Calculated properties

gaseous Si(CF3)2, name: bis(trifluoromethyl)silicon / PBE0-D3(BJ)//ωB97X-D3(BJ) (remark: not checked against measurements) / vertical ionization energy 10.26 eV / adiabatic ionization energy (AIE) including structural rearrangement of the cation 7.63 eV / vertical first electron affinity 2.16 eV / vertical detachment energy (VDE) of the anion 2.68 eV